DFT results

Q: What does PBEsol give for a neutral Ag vacancy in PtAgBi6 (space group R-3) (32-atom cell)?
A: The density of states within about 0.4 eV of the Fermi level is 0.511 states/eV per atom.